Simulation summary

At the r²SCAN+U+rVV10 level, TlMnFe₂Br₈ [Cm] shows a formation energy of -0.8 eV/atom.
At the r²SCAN+rVV10 level, RbCdRuCl₆ [C2] shows a formation energy of -1.3 eV/atom.
According to r²SCAN+rVV10, RbCdIn2Cl5 [I4/mcm] has a formation energy of -1.4 eV/atom.
When NbBe12 (I4/mmm) is measured, the formation enthalpy is -29.8 kcal/mol (298 K). According to r2SCAN meta-GGA, NbBe₁₂ [I4/mmm] has a formation energy of -0.2 eV/atom.
According to r2SCAN meta-GGA, MgRh6Sb4 [P-6m2] has a formation energy of -0.5 eV/atom.
According to r²SCAN+rVV10, SrSn₂S₃ [P2₁/c] has a formation energy of -1.1 eV/atom.
At the r²SCAN+rVV10 level, RbTlBr₄ [Pnna] shows a formation energy of -1.1 eV/atom.
At the r2SCAN meta-GGA level, Sc₂OsTl [P4/mmm] shows a formation energy of -0.5 eV/atom.
At the r²SCAN+U level, Y₂NiTiO₆ [P2₁/c] shows a formation energy of -3.3 eV/atom.
According to r2SCAN meta-GGA, HfPtGa [P6̄2c] has a formation energy of -1.0 eV/atom.
According to r2SCAN meta-GGA, La2CoNi3P4 [P-4m2] has a formation energy of -1.0 eV/atom.
At the r²SCAN+U level, lanthanum nickel manganese oxide [C2/m] shows a formation energy of -2.8 eV/atom.
At the r2SCAN meta-GGA level, Na5CuO2(OH)2 [Pnma] shows a formation energy of -1.3 eV/atom.
According to r2SCAN meta-GGA, Sr7Ca2Al3O12F3 [P1] has a formation energy of -3.4 eV/atom.
According to r2SCAN meta-GGA, NdCuMgSe₃ [P2₁/m] has a formation energy of -1.4 eV/atom.
At the r²SCAN+rVV10 level, Cd₄GeSe₆ [Cc] shows a formation energy of -0.6 eV/atom.
At the r2SCAN meta-GGA level, Sc₄IrPt₅ [C2/m] shows a formation energy of -1.1 eV/atom.
According to r2SCAN meta-GGA, Rb₂Pd₄U₆S₁₇ [P4/mnc] has a formation energy of -1.5 eV/atom.
At the r²SCAN+rVV10 level, Ba₃Sn₂O₇ [Cmmm] shows a formation energy of -2.6 eV/atom.
According to r2SCAN meta-GGA, Zr₄RhPd [P4/mmm] has a formation energy of -0.5 eV/atom.
At the r2SCAN meta-GGA level, TaNb₁₂Sb₃ [Pmmm] shows a formation energy of -0.3 eV/atom.
According to r²SCAN+U, Mg5MnO6 [C2/m] has a formation energy of -2.9 eV/atom.
According to r2SCAN meta-GGA, Li2MgHfS4 [I-4m2] has a formation energy of -1.7 eV/atom.
According to r2SCAN meta-GGA, Zr₂Ag₄Zn₃ [Fmmm] has a formation energy of -0.2 eV/atom.
According to r2SCAN meta-GGA, CsGaO₂ [Pbca] has a formation energy of -2.0 eV/atom.
At the r²SCAN+rVV10 level, RbFeHfTe₃ [P1̄] shows a formation energy of -0.8 eV/atom.
At the r2SCAN meta-GGA level, AuCrSnSe₃ [Cmcm] shows a formation energy of -0.5 eV/atom.
According to r²SCAN+rVV10, PbVF₇ [P1̄] has a formation energy of -2.9 eV/atom.
At the r2SCAN meta-GGA level, Hf₂ZrPt [P4/mmm] shows a formation energy of -0.6 eV/atom.
According to r2SCAN meta-GGA, Pd₂CuAu [P4/mmm] has a formation energy of -0.1 eV/atom.
According to r²SCAN+rVV10, C₁₅H₁₂ClF₂N₃O₃ [P1̄] has a formation energy of -0.3 eV/atom.
At the r2SCAN meta-GGA level, K₂SrCdF₆ [P2₁/c] shows a formation energy of -3.2 eV/atom.